First-principles data

When the initial uptake of MoCl5 after the inhibitor (dimethylamino)trimethylsilane (100 Pa; a layer with a one-molecule gap in each cell wherever it stays, which leaves bare HfO2 with none) on bare Mo(110) versus bare amorphous HfO2 (P_prec = 10 Pa) is calculated with transition-state theory on r²SCAN+rVV10 (no better than guessing on published processes) (remark: this method missed its lab check on sticking probabilities; first steps on ideal surfaces, not a film's selectivity; one patch of a glass that a learned potential made; this approach missed its lab check on selectivity; uptake on Mo(110) may be too high; uptake on bare HfO2 may be too high), the log10 of the uptake rate on Mo(110) over that on bare HfO2 (250 °C) is 0.0, the log10 of the uptake rate on Mo(110) over that on bare HfO2 (400 °C) is 0.0 and the log10 of the uptake rate on Mo(110) over that on bare HfO2 (550 °C) is 0.0.